DFT results

compound	symmetry	theory	energy relative to the P4/nmm phase [meV/atom]
LaSF	R-3m, #166	DFT-PBEsol	119.7